DD-PBE0 on HSE06 geometries gives an Ir_{Zr} center in monoclinic zirconium dioxide [P2_1/c, no. 14] (charge +1, spin 1, about C1 symmetry, nucleus: Zr with 7 O at 2.02 to 2.37 Å, 3.43 Å from the atom with the most spin) (remark: not checked against measurements; the ground state is unsure) a ⁹¹Zr nuclear quadrupole coupling constant (NQCC) of -32.5 MHz.

r²SCAN on HSE06 geometries predicts that the Sr_{Hf}-C_{O} complex in ordered Hf0.5Zr0.5O2 [Pc, no. 7] (polar orthorhombic phase, Hf and Zr in alternate (001) planes, charge +1, spin 1/2, on the O site with 2 Hf and 2 Zr at a mean 2.19 Å, about C1 symmetry, nucleus: Zr with 7 O at 2.01 to 2.31 Å, 3.26 Å from the atom with the most spin) (remark: this charge is never the stable one) has a ⁹¹Zr nuclear quadrupole coupling constant (NQCC) of -41.4 MHz and a local spin population from Voronoi analysis of 0.013 electrons.